According to r²SCAN+U, Ba4U3O10 (C2) has an effective electron mass in the b direction of 1.4 m_0 and an effective mass of electrons along the crystallographic a axis of 1.7 m_0.
At the r²SCAN level, orthorhombic FeGe (#62) shows a distance between the nearest iron and germanium atoms of 2.38 Å.
At the r²SCAN+U level, monoclinic CaFeTaO5 (#15) shows a calculated band gap of 3.17 eV.
At the r²SCAN+rVV10 level, rhombohedral CrSb3S8 (#166) shows a V/N of 22.2 A^3/atom.
At the r²SCAN level, tetragonal Y4Mg3 (#139) shows a net magnetization of 0.37 μB per atom.
According to r²SCAN, LaYIr4 (F-43m) has an unscreened plasma frequency of 2.28 eV, a Fermi velocity vF (rms) of 3.03 ×10⁵ m/s and an interconnect figure of merit ρλ of 31.8 ×10⁻¹⁶ Ω m².
According to r²SCAN, trigonal CaBiRuO6 (#163) has a bulk modulus B0 of 100 GPa.
According to r²SCAN+rVV10, tetragonal Sr5OSe4 (#79) has a VB1–VB2 splitting of 0.00 eV.